DFT results

Compound; Symmetry; Method; Bulk modulus [GPa]
K3NaMo2O8; #164; r2SCAN+rVV10; 35
Pb4MgS5; #166; r2SCAN+rVV10; 64